Task: estimate the r2SCAN result for the (110) SnCoRu2 surface (space group Fm-3m, No. 225) (slab thickness = 6.5 Å).
Answer: density of states N(E) averaged over approximately E_F ± 0.2 eV 0.815 states/eV per atom, spin polarization near E_F -22.06 % and highest spin magnetic moment among all atomic sites 2.413 Bohr magnetons